DFT results

According to optB86b-vdW, TaRu7 intermetallic [P-6m2] has a calculated bandgap energy of 0.00 eV.
At the vdW-DF2 level, the barium cobalt platinum phosphide BaCoPtP2 [I-4m2] shows a calculated bandgap energy of 0.00 eV.
According to DFT-HSE06, Na2LiTlI4 [Cmmm] (+0.5% biaxial strain in the (010) plane) has a calculated bandgap energy of 3.58 eV.
According to DFT-PBEsol, YZn3Al4 intermetallic [P4/mmm] has a calculated bandgap energy of 0.00 eV.
At the evGW@r²SCAN level, In3GaP2As2 [Amm2] (+2.25% shear strain between [100] and [010]) shows a calculated bandgap energy of 0.84 eV.
At the DFT-HSE06 level, the magnesium palladium arsenide MgPd5As [P4/mmm] shows a calculated bandgap energy of 0.00 eV.
At the DD-r²SCANH level, the sodium molybdenum thallium fluoride NaMoTl2F6 [Fm-3m] (-1% biaxial strain in the (111) plane) shows a calculated bandgap energy of 4.55 eV.
According to TASK, Au2GeSSe2 [Imm2] has a calculated bandgap energy of 0.00 eV.
At the DFT-HSE06 level, the praseodymium cobalt copper boride Pr2CoCu3B4 [C222] shows a calculated bandgap energy of 0.00 eV.
According to DFT-HSE06, InMnP [P4/nmm] has a calculated bandgap energy of 0.00 eV.
At the GW (G0W0@r²SCAN) level, CdZn3STe3 [Amm2] shows a calculated bandgap energy of 1.76 eV.
At the DFT-HSE06 level, Ti3Ru [Pm-3n] shows a calculated bandgap energy of 0.00 eV.